DFT (r2SCAN) gives tetragonal Nb2MoB2 [P4/mbm, No. 127] a Nb 4d electron count per atom (filled states) of 4.0, a barycentre of the filled part of the Nb 4d band referenced to the Fermi energy of -3.19 eV, a Mo 4d electron count per atom (filled states) of 5.1, a barycentre of the filled part of the Mo 4d band referenced to the Fermi energy of -2.74 eV, a B 2p electron count per atom (filled states) of 2.5 and a barycentre of the filled part of the B 2p band referenced to the Fermi energy of -3.76 eV.
r2SCAN+rVV10 gives triclinic C7H8MnN4O3 [P-1, No. 2] a N 2p electron count per atom (filled states) of 3.4, a centroid of the occupied N 2p PDOS (E_VBM = 0) of -6.26 eV, a H 1s electron count per atom (filled states) of 0.5 and a centroid of the occupied H 1s PDOS (E_VBM = 0) of -7.59 eV.
r2SCAN+rVV10 gives trigonal Rb3MgCd2Cl9 [P-3m1, No. 164] a Rb 4p electron count per atom (filled states) of 6.0, a centroid of the occupied Rb 4p PDOS (E_VBM = 0) of -8.56 eV, a Cd 4d electron count per atom (filled states) of 10, a centroid of the occupied Cd 4d PDOS (E_VBM = 0) of -6.55 eV, a Cl 3p electron count per atom (filled states) of 5.7 and a centroid of the occupied Cl 3p PDOS (E_VBM = 0) of -1.19 eV.
r2SCAN+rVV10 gives monoclinic C20H17O2P [Cc, No. 9] an O 2p electron count per atom (filled states) of 4.8 and a centroid of the occupied O 2p PDOS (E_VBM = 0) of -2.41 eV.
r2SCAN+rVV10 gives triclinic C14H14N2O [P-1, No. 2] a N 2p electron count per atom (filled states) of 3.1 and a centroid of the occupied N 2p PDOS (E_VBM = 0) of -4.73 eV.
r2SCAN+rVV10 predicts that RbSm2CuSe4 [Cmcm] has a Rb 4p electron count per atom (filled states) of 6.0, a centroid of the occupied Rb 4p PDOS (E_VBM = 0) of -10.77 eV, a Sm 5d electron count per atom (filled states) of 1.9, a Cu 3d electron count per atom (filled states) of 9.8, a centroid of the occupied Cu 3d PDOS (E_VBM = 0) of -1.79 eV and a Se 4p electron count per atom (filled states) of 4.8.
r2SCAN+rVV10 gives orthorhombic CsCl3 [Pnma, No. 62] a Cs 5p electron count per atom (filled states) of 6.0, a centroid of the occupied Cs 5p PDOS (E_VBM = 0) of -6.07 eV, a Cl 3p electron count per atom (filled states) of 5.3 and a centroid of the occupied Cl 3p PDOS (E_VBM = 0) of -1.70 eV.
r2SCAN+rVV10 predicts that C2H2K2N8O5 [Pnna] has a K 3p electron count per atom (filled states) of 6.0, a centroid of the occupied K 3p PDOS (E_VBM = 0) of -11.82 eV, a C 2p electron count per atom (filled states) of 1.9, a centroid of the occupied C 2p PDOS (E_VBM = 0) of -7.01 eV, an O 2p electron count per atom (filled states) of 4.6 and a centroid of the occupied O 2p PDOS (E_VBM = 0) of -3.69 eV.
DFT (r2SCAN) predicts that monoclinic Y2ZnPdO6 [P2_1/c, No. 14] has an O 2p electron count per atom (filled states) of 5.0 and a centroid of the occupied O 2p PDOS (E_VBM = 0) of -2.61 eV.
DFT (r2SCAN) predicts that BaBiF7 [P21/c] has a Ba 5p electron count per atom (filled states) of 6.0, a centroid of the occupied Ba 5p PDOS (E_VBM = 0) of -8.39 eV, a Bi 6s electron count per atom (filled states) of 1.0, a centroid of the occupied Bi 6s PDOS (E_VBM = 0) of -7.97 eV, a Bi 6p electron count per atom (filled states) of 0.8 and a centroid of the occupied Bi 6p PDOS (E_VBM = 0) of -3.58 eV.
DFT (r2SCAN) gives monoclinic Ba3Ni4Ga2 [C2/m, No. 12] a Ba 5p electron count per atom (filled states) of 6.0, a barycentre of the filled part of the Ba 5p band referenced to the Fermi energy of -13.91 eV, a Ni 3d electron count per atom (filled states) of 9.0, a barycentre of the filled part of the Ni 3d band referenced to the Fermi energy of -1.59 eV, a Ga 4s electron count per atom (filled states) of 1.5 and a barycentre of the filled part of the Ga 4s band referenced to the Fermi energy of -6.67 eV.
DFT (r2SCAN) predicts that rhombohedral Sc4Ni2Ru [R-3m, No. 166] has a Sc 3d electron count per atom (filled states) of 1.9, a barycentre of the filled part of the Sc 3d band referenced to the Fermi energy of -1.80 eV, a Ni 3d electron count per atom (filled states) of 8.9, a barycentre of the filled part of the Ni 3d band referenced to the Fermi energy of -2.10 eV, a Ru 4d electron count per atom (filled states) of 7.6 and a barycentre of the filled part of the Ru 4d band referenced to the Fermi energy of -2.11 eV.
DFT (r2SCAN) predicts that hexagonal Mg14CoSn [P-6m2, No. 187] has a Co 3d electron count per atom (filled states) of 7.9, a barycentre of the filled part of the Co 3d band referenced to the Fermi energy of -2.07 eV, a Sn 5s electron count per atom (filled states) of 1.9, a barycentre of the filled part of the Sn 5s band referenced to the Fermi energy of -7.54 eV, a Sn 5p electron count per atom (filled states) of 4.1 and a barycentre of the filled part of the Sn 5p band referenced to the Fermi energy of -2.99 eV.
r2SCAN+U predicts that triclinic KCu2SnF8 [P-1, No. 2] has a K 3p electron count per atom (filled states) of 6.0, a barycentre of the filled part of the K 3p band referenced to the Fermi energy of -13.16 eV, a Cu 3d electron count per atom (filled states) of 9.5, a barycentre of the filled part of the Cu 3d band referenced to the Fermi energy of -3.00 eV, a Sn 5s electron count per atom (filled states) of 0.5 and a barycentre of the filled part of the Sn 5s band referenced to the Fermi energy of -10.00 eV.
DFT (r2SCAN) gives Ba2PdScO6 [Fm-3m] a Ba 5p electron count per atom (filled states) of 5.9, a barycentre of the filled part of the Ba 5p band referenced to the Fermi energy of -10.24 eV, a Pd 4d electron count per atom (filled states) of 7.7, a barycentre of the filled part of the Pd 4d band referenced to the Fermi energy of -4.37 eV, a Sc 3d electron count per atom (filled states) of 1.3 and a barycentre of the filled part of the Sc 3d band referenced to the Fermi energy of -2.60 eV.
DFT (r2SCAN) gives Ba2Au4Sn3Ge [P-4m2] a Sn 5p electron count per atom (filled states) of 3.2, a barycentre of the filled part of the Sn 5p band referenced to the Fermi energy of -2.78 eV, a Ge 4s electron count per atom (filled states) of 1.8, a barycentre of the filled part of the Ge 4s band referenced to the Fermi energy of -8.04 eV, a Ge 4p electron count per atom (filled states) of 3.0 and a barycentre of the filled part of the Ge 4p band referenced to the Fermi energy of -2.85 eV.
DFT (r2SCAN) gives rhombohedral LaNi2Cu [R3m, No. 160] a Cu 3d electron count per atom (filled states) of 9.7 and a barycentre of the filled part of the Cu 3d band referenced to the Fermi energy of -3.46 eV.
DFT (r2SCAN) predicts that tetragonal Sc5IrAl4 [P4/mmm, No. 123] has a Sc 3d electron count per atom (filled states) of 2.0, a barycentre of the filled part of the Sc 3d band referenced to the Fermi energy of -2.15 eV, an Ir 5d electron count per atom (filled states) of 8.0, a barycentre of the filled part of the Ir 5d band referenced to the Fermi energy of -3.10 eV, an Al 3p electron count per atom (filled states) of 2.4 and a barycentre of the filled part of the Al 3p band referenced to the Fermi energy of -2.72 eV.
DFT (r2SCAN) predicts that cubic Co3NiN [Pm-3m, No. 221] has a Co 3d electron count per atom (filled states) of 7.7, a barycentre of the filled part of the Co 3d band referenced to the Fermi energy of -2.75 eV, a Ni 3d electron count per atom (filled states) of 8.9, a barycentre of the filled part of the Ni 3d band referenced to the Fermi energy of -1.82 eV, a N 2p electron count per atom (filled states) of 4.4 and a barycentre of the filled part of the N 2p band referenced to the Fermi energy of -7.33 eV.
r2SCAN+rVV10 gives orthorhombic Ba3InP3 [Pnma, No. 62] a Ba 5p electron count per atom (filled states) of 6.0, a centroid of the occupied Ba 5p PDOS (E_VBM = 0) of -12.94 eV, an In 5s electron count per atom (filled states) of 1.1, a centroid of the occupied In 5s PDOS (E_VBM = 0) of -5.91 eV, an In 5p electron count per atom (filled states) of 2.0 and a P 3p electron count per atom (filled states) of 4.6.
DFT (r2SCAN) gives tetragonal LaCeOs2P2O2 [P4mm, No. 99] a La 5d electron count per atom (filled states) of 1.4, a barycentre of the filled part of the La 5d band referenced to the Fermi energy of -4.30 eV, a La 4f electron count per atom (filled states) of 0.2, a barycentre of the filled part of the La 4f band referenced to the Fermi energy of -3.35 eV, a Ce 5d electron count per atom (filled states) of 1.5 and a barycentre of the filled part of the Ce 5d band referenced to the Fermi energy of -4.42 eV.
DFT (r2SCAN) predicts that tetragonal BaAl2Ge2 [I4/mmm, No. 139] has a Ba 5p electron count per atom (filled states) of 5.9, a barycentre of the filled part of the Ba 5p band referenced to the Fermi energy of -13.89 eV, an Al 3p electron count per atom (filled states) of 2.2, a barycentre of the filled part of the Al 3p band referenced to the Fermi energy of -3.79 eV, a Ge 4s electron count per atom (filled states) of 1.5 and a barycentre of the filled part of the Ge 4s band referenced to the Fermi energy of -8.27 eV.
DFT (r2SCAN) predicts that monoclinic RaSr2OsO6(O2) [P2/m, No. 10] has an Os 5d electron count per atom (filled states) of 4.6, a centroid of the occupied Os 5d PDOS (E_VBM = 0) of -6.37 eV, an O 2p electron count per atom (filled states) of 4.8 and a centroid of the occupied O 2p PDOS (E_VBM = 0) of -2.96 eV.
DFT (r2SCAN) predicts that monoclinic RbTlBeF4 [P2_1/m, No. 11] has a F 2p electron count per atom (filled states) of 5.7 and a centroid of the occupied F 2p PDOS (E_VBM = 0) of -2.33 eV.